Formula  Symmetry  Case  Theory  Remark  Directional harmonic mean hole mass ⟨1/mh*⟩⁻¹ [mₑ]
tetragonal ZrO₂  #137  shear strain of +2.25% between the [100] and [001] directions  rSCAN  doubtful  1.549